Calculated properties

When an O atom (neighbours Ga at 1.87 Å (which has 4 O), Zn at 2.04 Å (4 O), In at 2.14 Å (5 O), In at 2.38 Å (6 O)) in a-In–Ga–Zn–O with cation ratio In:Ga:Zn = 2:1:2 (defect-free, melt-quenched sample 5, broadened by 1 eV, energy scale aligned to the experimental peak of ZnO) is calculated with r²SCAN with a full core hole (remark: such values missed their lab check; a learned potential made the glass), the oxygen K-edge photoabsorption onset (defined by σ reaching 0.25 Mb) is 532.54 eV, the O K-edge XAS intensity-weighted average energy (IWAE, 528–548 eV) is 538.37 eV and the X-ray energy at which the O K-edge absorption has its only peak is 534.9 eV.
When an added Nb atom in a-SiN:H (H content 20 at.%) (in the +1 charge state, mean over the most stable site of each cell) is calculated with DFT (r2SCAN) (remark: this method missed its lab check; the glass is a bond-switching model), the NN distance around Nb is 1.75 Å.
We ran transition-state theory on RPBE with PBEsol's prefactor on a single Zr adatom at an A step (with a square microfacet) of Hf(0001) (remark: the same calculation in r2SCAN+rVV10 missed its lab check on barriers; the slab's magnetism may be an artefact; the prefactor is assumed, and may be tenfold off) and found that its step-down rate per path via exchange with a step-edge atom at 25 °C is 16 s⁻¹, its step-down rate per path via exchange with a step-edge atom at 100 °C is 2900 s⁻¹, its step-down rate per path via exchange with a step-edge atom at 250 °C is 1.1e+06 s⁻¹ and its step-down rate per path via exchange with a step-edge atom at 400 °C is 3.1e+07 s⁻¹.
When Ta migration by the interstitial mechanism in alpha-Al2O3 [R-3c] (path: the lowest for long-range travel along one line, charge +2) is calculated with hybrid DFT (HSE06) (remark: a rival form or path lies close; the supercell may bias an open shell's anisotropy; not checked against measurements), the lowest principal value of the migration dipole tensor, P_saddle − ⟨P_ground⟩ with the ground state averaged over its orientations (positive when it dilates the lattice) is -2.8 eV, the middle principal value of the elastic dipole difference between the transition state and the orientational average of the ground state, positive for expansion is 5.7 eV and the maximum eigenvalue of the elastic dipole difference P_saddle − ⟨Pgs⟩, with ⟨ ⟩ the average over orientations (positive = expansive) is 6.4 eV.
We ran ωB97X-D3(BJ) on the transition state for the abstraction channel leading to Ga(C2H4)(C2H5)2 + CHF3 in the gas-phase reaction of Ga(C2H5)3 with CF3 (on the S = 1/2 spin surface) and found that its imaginary frequency magnitude is 1475 cm-1, its net Hirshfeld charge on the first reactant moiety is 0.00 e and its integrated spin density on the atoms of reactant 1 is 0.49.
When the reaction SiH3CH3* → SiH2CH3* + H* on Si-terminated NiSi2(111) precovered with 15.6 Si per nm² (1.15 nm² cell) is calculated with RPBE//rev-vdW-DF2 (remark: the reactant is unbound in this method, so this means little), the intrinsic activation energy of the surface step, from the adsorbed reactant is 1.01 eV.
When the reaction Co(iPr-amd)2* → Co(CH3CH(CH3)NC(CH3)NC(CH3)CH3)(iPr-amd)* + H* on Co/Si-terminated CoSi(100) precovered with 20.5 Co per nm² (1.56 nm² cell, iPr-amd: N,N'-diisopropylacetamidinate) is calculated with harmonic transition-state theory on RPBE//rev-vdW-DF2 (remark: may include the slab's own magnetism; may be too fast, as any rise to the separated fragments isn't counted; may be bound too weakly, as this method favours another spin), the log10 of the forward rate constant in s⁻¹ at 200 °C is 3.8, the log10 of the forward rate constant in s⁻¹ at 300 °C is 5.4, the log10 of the forward rate constant in s⁻¹ at 400 °C is 6.5 and the log10 γ at 300 °C, γ = reaction probability per gas-surface collision is -12.7.
We ran DFT-PBEsol on the band of the bend of CH bonded to two C and Ru (mixed with the C-C stretch of CH bonded to two C and Ru; the 2nd highest in wavenumber of 6 such; one mode per cell) at the reacting site after the step Ru(EtCp)2 → C14H17Ru* + H* (Ru(EtCp)2 dissociates at a C-H bond of an ethyl's CH3) on (2×2)-O/Ir(111), 0.25 ML in fcc hollow sites (supercell cross-section 1.0 nm²) (remark: not checked against measurements; the product may have lower forms) and found that its out-of-plane IR intensity per cell is 0.3 km/mol.
We ran DFT (r2SCAN) on a free-standing (100) slab, 1.94 nm thick, of IrSi [#62] (slab of 21 atomic layers cleaved to leave Si 1.00 Å above the underlying Ir plane on each face) and found that its relaxed interlayer distance between layers 1 and 2 from the top is 0.846 Å, its relaxed interlayer distance between layers 2 and 3 from the top is 0.971 Å and its relaxed interlayer distance between layers 3 and 4 from the top is 0.778 Å.
We ran PBEsol on HSE06 geometries on a Zr atom occupying an Y lattice site neighboring a Zr atom occupying an Y lattice site in cubic O3Y2 (-1 charge state, spin-1/2, at Y sites with 6 and 6 O neighbors at average distances of 2.28 and 2.28 Å respectively, near-C1 symmetry) and found that its total net spin on oxygen atoms is 0.36 electrons, its total net spin on yttrium atoms is 0.23 electrons and its total net spin on zirconium atoms is 0.41 electrons.
We ran dielectric-dependent range-separated hybrid r²SCAN on Ni_Mo–V_S complex in free-standing monolayer 2H-MoS2 and found that its charge state with the lowest formation energy at midgap EF is 0.00 e, its q_max (stable charge states) is 1 e and its most negative stable charge state is -1 e.
We ran ωB97M-V//ωB97X-D3(BJ) on the gas-phase dissociation IrCp(CO)(thf) → Ir(CO)(thf) + Cp (thf: tetrahydrofuran) (remark: not checked against measurements) and found that its bond dissociation energy (BDE) at 0 K is 2.88 eV.
When an O vacancy with added NH near the interface of SiO2 on Si0.5Ge0.5(001) strained to Si (at a depth of 0.3 Å in the Si0.5Ge0.5 from interface 1) is calculated with TASK (remark: one site in one model; shallow levels aren't counted), the defect charge q stable over the whole Si0.5Ge0.5 bandgap is 0.00 e.
When interstitial O near the interface of amorphous La2O3 on amorphous SiO2 (1.8 Å into the amorphous La2O3 from interface 1, bonded to 4 La at charge +2, bonded to 4 La at charge -2) is calculated with hybrid DFT (HSE06) (remark: one site in one model; a metastable level; includes a wider rearrangement of the stack; the defect moves or rebonds away from this site; not converged with the cell's size; this method missed its lab check; includes rebonding), the mass-weighted atomic displacement on charge capture or emission, ΔQ (0/-1) is 24.9 amu^½ Å.
When a La atom occupying a Zr lattice site neighboring a P atom occupying a Si lattice site in zircon (O4SiZr) (charge -2, atom: P with 3 O at 1.56 to 1.58 Å and 1 Si at 2.30 Å, part of the defect) is calculated with PBEsol ΔSCF on r²SCAN geometries (remark: such values missed their lab check, which had only other elements), the P 2p binding energy minus that of phosphorus substituting for silicon in charge state +1 is -2.80 eV.
We ran rev-vdW-DF2 on Bi_3 cluster on the clean InP(110) surface (unreacted with the surface) (remark: the same calculation in r2SCAN+rVV10 missed its lab check) and found that its energy difference between heaped or upright and flat-lying structures (former minus latter) is 0.60 eV.
We ran DFT-PBEsol on tetragonal (P42/nmc) ZrO2 with La on 6.25% of the cation sites and Nb on 6.25% of the cation sites (clamped to the polar phase's (001) plane at -2% biaxial strain, in its own lowest orientation, one quasi-random Zr28La2Nb2O64 cell) (remark: the same calculation in r2SCAN+rVV10 missed its lab check) and found that its energy relative to the polar orthorhombic Pca2_1 film is -12.9 meV per formula unit.
When a ferroelectric o-phase (Pca21) ZrO2 (001) layer between two grounded Ti-terminated TiN (111) contacts (8 cation planes thick, rock-salt TiN strained to fit the film, abrupt single-domain model, polarization counted from cubic fluorite, with 1/2 O added for each outermost cation at its top interface) is calculated with LDA on r²SCAN+rVV10 geometries (remark: not checked against measurements; a band edge is near the Fermi level in r2SCAN+rVV10, so carriers may spill into the film; electrons in the film probably pin an interface's barrier), the up-minus-down polarization difference in n-type SBH, averaged over both electrodes is 0.17 eV.
When a Be atom occupying a Si lattice site neighboring a N atom occupying a C lattice site in 4H-CSi [#186] (4H polytype, charge -1, on the Si site with 4 C at 1.89 to 1.90 Å and the C site with 4 Si at 1.88 to 1.90 Å, atom: Be with 3 C at 1.85 to 1.86 Å and 1 N at 2.09 Å, part of the defect) is calculated with PBEsol ΔSCF on r²SCAN geometries (remark: such values missed their lab check, which had only other elements), the Be 1s binding energy minus that of beryllium substituting for silicon in charge state -2 is 1.04 eV.
When an Al atom occupying a Ga lattice site neighboring an O vacancy in β-Ga2O3 [#12] (CN(O site) = 3 Ga at 1.91 Å on average, CN(Ga site) = 6 O at 2.00 Å on average, total moment 0 μ_B in the +2 charge state and 1 μ_B in the +1 charge state, using the metastable structure of the +2 charge state) is calculated with HISS (remark: one charge is never the lowest (negative U); the pair isn't bound at some charges; one vibration describes it poorly; the host also self-traps holes; such barriers missed their lab check, and real ones can be far lower), the classical thermal barrier for hole capture from the 1D configuration-coordinate model, starting charge state +1 is 0.86 eV.
When a S atom occupying an O lattice site neighboring a Sr atom occupying a Hf lattice site in monoclinic HfO2 [#14] (O site (3 × Hf, 2.04–2.14 Å), q = 0) is calculated with DFT (r2SCAN), the Bader charge on a single O atom at 2.4 Å from the defect centre is -1.35 e, the Bader charge on a single O atom at 2.5 Å from the defect centre is -1.28 e, the Bader charge on a single O atom at 2.7 Å from the defect centre is -1.30 e, the Bader charge on a single Hf atom at 2.7 Å from the defect centre is 2.60 e, the Bader charge on a single O atom at 2.8 Å from the defect centre is -1.35 e and the Bader charge on a single O atom at 2.9 Å from the defect centre is -1.22 e.
We ran rev-vdW-DF2 on the band of the Zr-O stretch of O bonded to two Zn and Zr (mixed with the symmetric Zn-O stretch of O bonded to two Zn and Zr; one mode per cell) at the reacting site after the step O-ZrCl3* + H2O → O-ZrCl2(OH)* + HCl (earlier: ZrCl4 binds at O-H and loses Cl as HCl) on amorphous InGaZnO4 slab bearing 6.9 OH per square nanometer of surface (supercell cross-section 1.2 nm²) (remark: not checked against measurements; one small patch, and a learned potential made the glass; other bonds also changed, which the equation doesn't show; the product may have lower forms) and found that its out-of-plane IR intensity per cell is 110 km/mol.
We ran optB88-vdW on rev-vdW-DF2 geometries on an ordered monolayer of the carboxylic acid C5H10O2 (R-COOH → RCOO* + H*, R = butyl, H* on a surface anion) on bare wurtzite ZnO(10-10) (remark: not checked against measurements; a small difference, which magnifies errors) and found that its energy change per molecule added on taking the packing density from 2.98 to 3.98 per nm² (negative if energy is released) is -1.8 eV and its energy change per molecule added on taking the packing density from 3.98 to 4.47 per nm² (negative if energy is released) is -1.4 eV.
When gaseous TiCl2(NH2)2 (name: diamidodichlorotitanium) is calculated with binary-encounter-Bethe (BEB) theory on G0W0 levels//ωB97X-D3(BJ) (remark: not checked against measurements), the total cross section for ionization by electron impact at 12 eV is 0.433 Å², the total cross section for ionization by electron impact at 15 eV is 2.72 Å², the total cross section for ionization by electron impact at 20 eV is 6.52 Å², the total cross section for ionization by electron impact at 30 eV is 11.5 Å², the total cross section for ionization by electron impact at 50 eV is 15.5 Å² and the total cross section for ionization by electron impact at 70 eV is 16.3 Å².
We ran optB88-vdW//rev-vdW-DF2 on the reaction Mo(N(CH3)2)4* → Mo(CH3NCH2)(N(CH3)2)3* + H* on Si-terminated tetragonal MoSi2(112) precovered with 3.6 N(CH3)2 per nm² (cell cross-section 1.65 nm^2) (remark: the same calculation in rev-vdW-DF2 missed its lab check on clean surfaces' barriers) and found that its intrinsic activation energy of the surface step, from the adsorbed reactant is 1.02 eV and its transition-state energy referenced to the vapor-phase reactant is 0.05 eV.
When the band of the N-H stretch of NH bonded to Hf and N (one mode per cell) at the reacting site after the step N-HfCl3* + N2H4 → N-HfCl2(NHNH2)* + HCl (earlier: HfCl4 binds at N-H and loses Cl as HCl) on β-Si3N4(0001) surface terminated with 6.0 NH2 and 6.0 NH per nm² (supercell cross-section 1.5 nm²) is calculated with r²SCAN+rVV10 (remark: the product may have lower forms), the average length of the bonds undergoing the stretching vibration is 1.016 Å and the bond-projected interatomic force constant in Cartesian coordinates is 41.0 eV/Å².
When an individual Re atom on the (111) surface of Ag is calculated with r²SCAN+rVV10 (remark: this method missed its lab check on metal adatoms), the adsorption energy relative to the free atom (negative = bound) is -2.217 eV.
We ran PBEsol on rescaled r²SCAN geometries on a free-standing (110) slab, 0.21 nm thick, of Al2Au [#225] (1 atom thick, at 300 K, current in the [1-10] direction) (remark: not checked against measurements) and found that its G_ball/W is 4.49 G₀/nm, its Sharvin conductance per unit area is 1.64 ×10¹⁵ S/m², its per-area ballistic conductance ratio (G/A)/(G/A)_bulk is 2.29 and its σ/σ_bulk in the constant relaxation time approximation with τ = τ_bulk is 1.75.
When the reaction Al(N(CH3)2)3* → Al(N(CH3)2)2* + N(CH3)2* on Al/Cu-terminated η2-CuAl(001) (axes b < c < a) is calculated with harmonic transition-state theory on r²SCAN+rVV10//rev-vdW-DF2 (remark: the same calculation in rev-vdW-DF2 missed its lab check on barriers), the log10 of the forward rate constant in s⁻¹ at 200 °C is 2.2, the log10 of the forward rate constant in s⁻¹ at 300 °C is 4.2, the log10 of the forward rate constant in s⁻¹ at 400 °C is 5.6, the log10(k_rev/s⁻¹) at 300 °C, per site at unit coverages is 3.7 and the log10 γ at 300 °C, γ = reaction probability per gas-surface collision is 0.0.
When a •N=Si2 center near the interface of Si2N2O on Si(001) (0.9 Å into the amorphous Si2N2O from interface 1, total charge +1, reaction: N-H → bare N + H in a nearby bond) is calculated with DFT (r2SCAN) (remark: one path at one site in one model; only H's modes are counted, with one too many at the saddle; not checked against measurements), the zero-point energy contribution to the forward reaction barrier for hydrogen (¹H) is -0.155 eV, the ZPE(TS) − ZPE(initial state), D isotope is -0.109 eV, the ZPE(transition state) − ZPE(final state) for hydrogen is -0.055 eV, the ΔZPE of the reverse barrier with deuterium is -0.039 eV, the ZPE correction to ΔE_rxn with ordinary hydrogen (protium) is -0.099 eV and the ΔZPE of reaction for D is -0.070 eV.
When the splitting of surface-bound AlI3 into adsorbed AlI2 and one iodine adatom on the aluminum-terminated (110) face of Al3Ta precovered with 8.6 chlorine atoms per square nanometer (cell cross-section 1.4 nm^2) is calculated with harmonic transition-state theory on RPBE//rev-vdW-DF2 (remark: the surface itself rearranges; the layer rearranges into a lower form than its reference; the layer has a lower arrangement that the search missed; counts from the reactant's rearranged layer; may include a further rebuilding of the surface; may be too fast, as any rise to the separated fragments isn't counted; the reactant is unbound in this method, so this means little), the log10 of the forward rate constant in s⁻¹ at 200 °C is -2.3, the log10 of the forward rate constant in s⁻¹ at 300 °C is 0.3 and the log10 of the forward rate constant in s⁻¹ at 400 °C is 2.1.
When an O atom (bonded to 4 Zn at 1.91 to 2.03 Å) in a-In-Zn-O (cation ratio In:Zn = 1:5) (pristine, quenched model 3) is calculated with LAK on r²SCAN geometries (remark: such values missed their lab check; a learned potential made the glass), the NQCC C_Q for ¹⁷O is -2.54 MHz.